Simulation summary

[r2SCAN meta-GGA] amorphous InGaZnO4 of low density (4.75 g/cm³), O atom (bonded to 2 In and 1 Ga; 2.72 Å from the defect) at interstitial H (charge -1; as a hydroxyl; nearest metals Ga at 2.4 Å, Ga at 2.5 Å, Zn at 2.5 Å, Zn at 3.2 Å and In at 3.4 Å) (remark: such values missed their lab check; a learned potential made the glass; metals trap two of the electrons, and in HSE06 such forms are almost never as stable as charge +1; includes a lasting rearrangement of the glass): ¹⁷O NMR quadrupolar coupling parameter C_Q = 4.40 MHz, η_Q = 0.50